Simulation summary

A Zn atom (neighbours O at 1.94, 2.05, 2.09, 2.16 and 2.20 Å; nearest metal Zn at 2.75 Å) in amorphous multicomponent oxide with In, Ga and Zn cations in a mole ratio of 1:3:6 (quenched sample no. 2, free of defects) was studied in r2SCAN ΔSCF (remark: not checked against measurements; a learned potential made the glass), where its Zn 2p core-level binding energy shift relative to the Zn average in the defect-free film equals 0.00 eV.
Within ωB97M-V with measured sublimation enthalpies and rev-vdW-DF2's formation energy of the solid, the reaction 3 Mo(N(CH3)2)4(g) + 1/2 Si2Cl6(g) → Mo3Si(s) + 12 CH3NCH2(g) + 9/2 H2(g) + 3 HCl(g) (remark: this method missed its lab check) is found to have a ΔH(298 K) of reaction of 6.58 eV.
A Ti atom (bonded to 5 O at 1.87 to 2.16 Å and 1 N at 2.04 Å; 3.2 Å from the defect's centre; 2.0 Å into the amorphous HfO2 from the electrode's outer plane) at Al on N's site (0.7 Å outside the electrode's outer plane) in a stack of TiN(001)/a-HfO<sub>2</sub>/TiN(001) MIM structure with 5.2 added oxygen atoms per nm² was studied in r2SCAN ΔSCF (remark: atoms' shifts narrowly missed their lab check; one small model of the interface; the stack has a lower, rebuilt form; includes a wider rearrangement of the stack; atoms move off their sites; a final state screened by an electron from the metal, up to 1 eV under the poorly screened one), where its E<sub>B</sub>(Ti 2p3/2) relative to E<sub>F</sub>, calibrated to one measured peak equals 456.21 eV and its Ti 2p core-electron binding energy (CEBE) minus its mean inside the electrode without the defect equals 1.15 eV.
Within rev-vdW-DF2, the reaction Ir(acac)(CO)2(g) + 9/4 N2H4(g) → Ir(s) + 4 CO(g) + 2 H2(g) + 9/4 N2(g) + 3 CH4(g) (acac: acetylacetonate) (remark: this method missed its lab check, putting depositions too far uphill) is found to have a reaction energy without zero-point or thermal corrections of 0.79 eV, a reaction free energy at 200 °C with each gas at 1 bar of -5.61 eV, a reaction free energy at 300 °C with each gas at 1 bar of -6.72 eV and a reaction free energy at 400 °C with each gas at 1 bar of -7.83 eV.
Within PBE0-D3(BJ)//ωB97X-D3(BJ), the product complex of the gas-phase reaction Hf(N(CH3)2)4 + SiH3NHSiH3 → Hf(N(SiH3)2)(N(CH3)2)3 + HN(CH3)2 (singlet; second reactant: a molecular model of an imide bridge; surface modeled: silicon nitride) (remark: not checked against measurements) is found to have a H(298 K) − ΣH(free reactants, 298 K) of -99.8 kJ mol⁻¹.
Within r2SCAN+rVV10//rev-vdW-DF2, the reaction chain-C6* → 2 CCC* on Co/Si-terminated CoSi(100) (chain-C6: a chain of bare carbon atoms) (remark: the same calculation in rev-vdW-DF2 missed its lab check; the barrier may be far too high, as the path may not begin at the reactant's lowest pose; the slab's lower magnetic state isn't used) is found to have a reaction barrier measured from the adsorbed reactant of 1.59 eV.
gaseous ZrF4(NHMe2) (name: (dimethylamine)tetrafluorozirconium) was studied in ωB97M-V without VV10//ωB97X-D3(BJ), where its electric dipole moment equals 5.56 D.
Within harmonic transition-state theory on r2SCAN+rVV10//rev-vdW-DF2, the Al(C<sub>2</sub>H<sub>5</sub>)<sub>2</sub>* fragmentation step giving Al(C<sub>2</sub>H<sub>5</sub>)* + C<sub>2</sub>H<sub>5</sub>* on a NiAl(110) slab with an Al/Ni mixed termination (remark: the same calculation in rev-vdW-DF2 missed its lab check on barriers; the saddle has no imaginary mode on a rigid slab) is found to have a decadic logarithm of the forward rate coefficient in s⁻¹ at 200 °C of 7.9, a decadic logarithm of the forward rate coefficient in s⁻¹ at 300 °C of 8.5, a decadic logarithm of the forward rate coefficient in s⁻¹ at 400 °C of 8.9 and a log10 of the reverse reaction rate per site in s⁻¹ at unit coverages and 300 °C of 11.6.
Within r2SCAN-D4//ωB97X-D3(BJ), the gas-phase ion-pair formation e⁻ + CHF2Br → CHF2⁺ + Br⁻ + e⁻ (remark: not checked against measurements) is found to have an E<sub>th</sub> (thermochemical, 0 K) of 8.39 eV.
Within HSE06 on r2SCAN geometries, a Ga atom (bonded to 4 O at 1.77 to 1.89 Å) in amorphous InGaZnO4 (defect-free, quenched sample 8) (remark: such values missed their lab check; a learned potential made the glass) is found to have a NQCC C_Q for Ga-71 of -28.9 MHz.
Within RPBE, Ge at the coincidence boundary between Cu (111) and Ru (0001) (one solute atom per 0.72 nm², with Ru strained -2.7% and -2.7% to fit a 13:12 surface-cell match at 16.1° rotation) (remark: not checked against measurements; an idealized interface, with no sites tried inside the Ru) is found to have a segregation energy at the most stable site, relative to a substitutional site in bulk Cu (negative = favorable segregation) of -0.44 eV.
the first intermediate in the aqueous cleavage of the Si-O bond of SiF3-OSO2OH (a cluster model of SiO2 in sulfuric acid) by acid hydrolysis with H3O⁺ (3 further explicit waters, etchant at 1 mol/L, associative path; at this point: adduct) was studied in B3LYP-D4/C-PCM, where its Si–O distance to the leaving group equals 1.653 Å.
Within DFT (LDA), Sc-doped polar orthorhombic Hf<sub>0.5</sub>Zr<sub>0.5</sub>O<sub>2</sub> (Pca2₁) with Sc on 6.25% of cation sites and charge-compensating vacancies on 1.56% of O sites ((001)-oriented film, ε = +2% (biaxial), one Hf<sub>15</sub>Zr<sub>15</sub>Sc<sub>2</sub>O<sub>63</sub> special quasirandom structure, monodomain, x1 along the long cell axis, x3 along P referenced to fluorite) (remark: not checked against measurements) is found to have an effective piezoelectric coefficient d<sub>33</sub>,f of a clamped film along the film normal of -5.59 pm/V.
Intact adsorbed AlCl3 on NH<sub>2</sub>- and NH-covered beta-phase Si<sub>3</sub>N<sub>4</sub>(0001) (6.0 and 6.0 per nm², respectively) (surface concentration Γ = 0.67 nm⁻²) was studied in r2SCAN on r2SCAN+rVV10 geometries, where its vacuum level (VL) shift due to the adsorbate, referenced to the adsorbate-free surface equals 1.38 eV.
Within DFT-PBEsol, In migration by the interstitial mechanism in HfZrO4 (Pc) (an ordered alloy, path: the lowest for long-range travel along one line, charge +3) (remark: depends on the cell's size; a rival form or path lies close; not checked against measurements) is found to have a pressure derivative of the migration barrier, dE_m/dP of 0.9 Å^3, a slope of migration energy vs. tensile biaxial strain in the (001) plane of -27 meV/% and a dE_m/dε (uniaxial stress ∥ [100], tensile ε > 0) of -32 meV/%.
Within DFT-HSE06, a nearest-neighbor B<sub>Si</sub>–Mn<sub>i</sub> pair in Si (charge q = 0, electron spin 2, symmetry ≈ Cs) is found to have a total spin population on the B atoms of 0.04 electrons, a total spin population on the Mn atoms of 3.75 electrons and a total spin population on the Si atoms of 0.21 electrons.
Within rev-vdW-DF2//r2SCAN+rVV10, bis(ethylbenzene)molybdenum adsorbed on amorphous TiO<sub>2</sub> surface with an OH density of 4.1 nm⁻² (1.46 nm² supercell) (remark: not checked against measurements; an electron probably moves on adsorption; one patch of a glass that a learned potential made; the adsorbed molecule is an ion) is found to have a molecular ΔE<sub>ads</sub> (negative for binding) of -1.43 eV.
the Fe-on-Li substitutional defect at the 180° ferroelectric domain wall parallel to (11-20) in R3c LiNbO<sub>3</sub> (Y-type wall, q = +2, defect at (0.25, 0.25, 0.25) in the rhombohedral cell of the paraelectric parent, 82 Å² of wall per defect) was studied in r2SCAN+rVV10, where its distance from Fe to its nearest bonded neighbour at the lowest-energy domain-wall site equals 1.94 Å, its Fe Bader charge at the energetically favoured wall site equals 1.87 e, its magnetic moment of Fe (at its best place at the wall) equals 4.07 μB, its shortest bond length of Fe in the energetically favored domain equals 1.96 Å, its QTAIM (Bader) net charge of Fe in its favored domain equals 1.87 e and its magnetic moment of Fe (in its preferred domain) equals 4.07 μB.
dissociative electron ionisation of an isolated SiF<sub>3</sub>Cl molecule giving neutral SiF<sub>2</sub>Cl, F⁺ and 2 outgoing electrons was studied in r2SCAN-D4//ωB97X-D3(BJ) (remark: not checked against measurements), where its E<sub>th</sub> (thermochemical, 0 K) equals 24.25 eV.
InCl<sub>3</sub> + SiH<sub>2</sub> → In(SiH<sub>2</sub>Cl)Cl<sub>2</sub> (insertion, gas phase) was studied in ωB97X-D3(BJ), where its interatomic distance of the former In–Cl bond in the product equals 3.72 Å, its MBO(In···Cl) for the cleaved bond in the product equals 0.03, its d(In–Si) of the new bond in the product equals 2.53 Å, its In–Si Mayer bond order in the product (new bond) equals 0.91, its d(Si–Cl) of the new bond in the product equals 2.05 Å and its Si–Cl Mayer bond order in the product (new bond) equals 1.15.
Within ωB97X-D3(BJ), gaseous SnF4(SMe2)⁺ (doublet, in loosely held pieces, cation of: (dimethyl sulfide)tetrafluorotin) is found to have a charge on the Sn atom from Hirshfeld population analysis (HPA) of 1.01 e, a lowest F Hirshfeld atomic charge of -0.26 e, a Hirshfeld charge of the most positive fluorine atom of -0.23 e, a Hirshfeld atomic spin population of tin of 0.00, a minimum F atomic spin population (Hirshfeld) of 0.00 and a highest Hirshfeld-partitioned spin population at a single F center of 0.02.
Within DFT-r2SCAN, Li<sub>3</sub>Ga<sub>2</sub> (R-3m, #166) (DFT-r2SCAN optimised crystal structure) is found to have a ballistic-limit conductance per cross-sectional area, current crossing the (0001) plane of 0.426 ×10¹⁵ S/m², a ballistic-limit conductance per cross-sectional area, current crossing the (10-10) plane of 0.498 ×10¹⁵ S/m², a ballistic-limit conductance per cross-sectional area, current crossing the (11-20) plane of 0.495 ×10¹⁵ S/m² and a ballistic-limit conductance per cross-sectional area, current crossing the (10-11) plane of 0.482 ×10¹⁵ S/m².
Within RPBE on rescaled PBEsol geometries, cleavage along a (0001) plane doped with Sb at Co sites in Co (P6<sub>3</sub>/mmc, #194) (Sb coverage 4.78 atoms nm⁻² or 1 per 4 primitive 1×1 cells, no net cell charge, cleavage through a 1.98 Å interlayer gap) (remark: the same calculation in PBEsol missed its lab check) is found to have a change in relaxed cleavage energy per antimony atom (energy of segregation from the crystal to the cleaved surface, negative means embrittlement) of -2.15 eV and a relative change in relaxed W<sub>sep</sub> vs. the pure crystal of -41.4 %.
N on Ge's site next to a vacancy of Ge in diamond-cubic Ge (Fd-3m) (net spin 1 μB at charge -2 and 0 μB at charge -3) was studied in DD-r2SCAN (remark: depends on the cell's size; such barriers missed their lab check, and real ones can be far lower), where its classical barrier for electron capture at charge state -2 (configuration-coordinate diagram) equals 0.00 eV and its Marcus barrier for conduction-band electron capture by the -2 charge state equals 0.00 eV.
the gas-phase dissociative electron attachment e⁻ + GeCl3(OtBu) → GeCl3 + OtBu⁻ was studied in B2GP-PLYP-D3(BJ)//ωB97X-D3(BJ) (remark: not checked against measurements), where its E<sub>th</sub> (thermochemical, 0 K) equals 1.99 eV.
Within DFT (LDA), Hf<sub>0.5</sub>Zr<sub>0.5</sub>O<sub>2</sub>:Sn (12.5 cat%) in the monoclinic P21/c phase (fully relaxed Hf<sub>14</sub>Zr<sub>14</sub>Sn<sub>4</sub>O<sub>64</sub> supercell, one special quasi-random structure) is found to have an average low-frequency dielectric constant at constant strain of 18.1, a smallest principal static relative permittivity, strain-clamped of 15.0, an intermediate principal clamped static permittivity ε^S of 18.7 and a highest principal static k value at fixed strain of 20.6.
gaseous SOCl2⁺ (doublet, cation of: thionyl chloride) was studied in ωB97X-D3(BJ), where its zero point energy (ZPE) equals 0.204 eV.
Within HSE06 on r2SCAN geometries, Sb substituting for Al at the (110) antiphase boundary in AlAs (F-43m, #216) (translated along the interface relative to the ideal geometry, total charge 0) (remark: not checked against measurements; the reference site may not be converged) is found to have a segregation energy at the site closest to the fault plane (negative = bound) of -1.034 eV.
Within scalar-relativistic r2SCAN, an isolated pair of neutral Ne and Lu atoms (lowest electronic state found) is found to have a HOMO energy at 2 Å of -2.43 eV, a HOMO energy at 2.2 Å of -2.47 eV, a HOMO energy at 2.4 Å of -2.46 eV, a HOMO energy at 2.6 Å of -2.51 eV, a HOMO energy at 2.8 Å of -2.55 eV and a HOMO energy at 3 Å of -2.57 eV.
the gas-phase dissociative ionization e⁻ + AuCl(PMe3) → AuCl⁺ + PMe3 + 2 e⁻ was studied in B2GP-PLYP-D3(BJ)//ωB97X-D3(BJ) (remark: not checked against measurements), where its E<sub>th</sub> (thermochemical, 0 K) equals 13.69 eV.
Within DFT-r2SCAN, Mn<sub>i</sub> in WN (Pm-3m, #221) (remark: not checked against measurements) is found to have an E<sub>sol</sub>(Mn) vs. bulk Mn of -0.11 eV.
magnesium-doped ZrO<sub>2</sub>, antipolar orthorhombic phase (Pbca), 3.12% of cation sites doped, 1.56% of oxygen sites vacant as compensation (epitaxial constraint: polar phase (001), biaxial strain +1%, orientation of lowest energy for this phase, 1 SQS, Zr<sub>31</sub>MgO<sub>63</sub>) was studied in r2SCAN+rVV10 (remark: not checked against measurements), where its total energy relative to the ferroelectric orthorhombic (Pca2_1) film equals -14.2 meV per formula unit.